Simulation summary

| Compound | Symmetry | Method | Remark | Energy of mixing from Bi2Pd and Bi2Rh in the I4/mmm structure [meV/atom] |
|---|---|---|---|---|
| Bi<sub>4</sub>PdRh | P2/m | GGA-PBEsol | doubtful: the cell and its end members may not have kept one structure | -16.97 |
| Bi<sub>8</sub>Pd<sub>3</sub>Rh | C2/m | r2SCAN+D3(BJ)-ATM | doubtful: the cell and its end members may not have kept one structure | -10.78 |